Computed values

r²SCAN+rVV10 run on α-cristobalite SiO2(101) surface with 4.9 single silanol groups/nm², reaction Mg-O-H* + GaMe3 → Mg-O-GaMe2* + CH4 (next cycle's ligand exchange; following O-H* + MgCp2 → O-Mg(C5H5)* + CpH and then O-Mg(C5H5)* + H2O → O-Mg(OH)* + CpH; the grafted Mg is bonded to two O and one OH of the surface), in-plane supercell area of 1.63 nm² (remark: the starting surface has a lower form) finished: H-C distance at the transition state (a bond that the reaction forms) = 1.43 Å, Ga-O distance at the transition state (a bond that the reaction forms) = 1.99 Å, O-H distance at the transition state (a bond that the reaction breaks) = 1.23 Å, Ga-C distance at the transition state (a bond that the reaction breaks) = 2.23 Å, lower bound on the transition state's imaginary frequency = 1290 cm-1